Within r2SCAN+rVV10, the reaction EtSH → SEt* + H* (by S-H scission; EtSH = ethanethiol) on amorphous HfO2 with 6.7 OH per nm² (1.19 nm² cell) (remark: one patch of a glass that a learned potential made; other bonds change too) is found to have a H–O separation at the saddle point for the bond that forms of 1.31 Å, a S–Hf separation at the saddle point for the bond that forms of 2.81 Å, a S–H separation at the saddle point for the bond that breaks of 1.58 Å and a lower limit of the transition-state imaginary frequency of 631 1/cm. The reaction O-H* + Si(nPr)(OMe)3 → O-Si(nPr)(OMe)2* + MeOH (first ligand exchange) on amorphous SiO2 with 4.1 OH per nm² (1.45 nm² cell) was studied in r2SCAN+rVV10 (remark: one patch of a glass that a learned potential made), where its TS distance between the H and O atoms that become bonded equals 1.04 Å, its TS distance between the Si and O atoms that become bonded equals 2.17 Å, its R(O-H) in the transition-state geometry, bond broken equals 1.47 Å, its R(Si-O) in the transition-state geometry, bond broken equals 1.78 Å and its lower bound on the TS imaginary frequency equals 264 1/cm. Within r2SCAN+rVV10, the reaction RuO2(μ-O)2* + H2 → (RuO2(μ-O)2·H2)* (with its H-H bond parted) on amorphous Si3N4 with 4.3 NH2 and 4.3 NH per nm², carrying the product of RuO4 → RuO4* (with new covalent bonds) (supercell area of 1.16 nm²) (remark: one patch of a glass that a learned potential made; the precursor's own reaction is doubtful; the slab has a lower form) is found to have a H-O distance at the transition state (a bond that the reaction forms, shorter of two) of 1.44 Å, a H-O distance at the transition state (a bond that the reaction forms, longer of two) of 1.93 Å, a H-H distance at the transition state, for a bond that the reaction breaks of 0.83 Å, a lower limit of the transition-state imaginary frequency of 838 1/cm and a ZPE correction to E_TS (reference: separated reactants) of 0.08 eV. Within r2SCAN+rVV10, the reaction N-H* + Hf(OtBu)4 → N-Hf(OtBu)3* + tBuOH (Hf(OtBu)4 = tetrakis(tert-butoxo)hafnium) on NH2/NH3-terminated AlN(0001), with NH2 on 3/4 and NH3 on 1/4 of the topmost Al atoms (supercell area of 1.00 nm²) (remark: crowded by its periodic images; the polar slab has an unscreened field) is found to have a H–O separation at the saddle point for the bond that forms of 1.14 Å, a Hf–N separation at the saddle point for the bond that forms of 2.28 Å, a N–H separation at the saddle point for the bond that breaks of 1.37 Å, a Hf–O separation at the saddle point for the bond that breaks of 2.26 Å, a lower limit of the transition-state imaginary frequency of 164 1/cm and a ZPE correction to E_TS (reference: separated reactants) of 0.04 eV.